Computed values

According to RPBE//r2SCAN+rVV10, the reaction F(g) → F(surface) on initially bare Si0.5Ge0.5(100), with buckled dimers (p(2×2)), after adsorbing 16.3 F per nm² (1.23 nm² supercell) (remark: r2SCAN+rVV10 missed its lab check on metals; a rebuilt layer, which a real surface needn't reach; one random arrangement of the alloy) has an avg. reaction energy, zero to current coverage of -4.87 eV.

At the RPBE//r2SCAN+rVV10 level, the reaction O(surface) + 2 HF(g) → 2 F(surface) + H2O(g) on initially bare a-Al₂O₃ after replacement of 9.9 O/nm² with F (2 F per O replaced) (1.11 nm² supercell) (remark: not checked against measurements; a rebuilt layer, which a real surface needn't reach; one patch of a glass that a learned potential made; the slab may be too thin) shows an avg. reaction energy, zero to current coverage of -1.38 eV and a mean energy of reaction for raising the coverage from 7.2 per nm² to this value of -1.00 eV.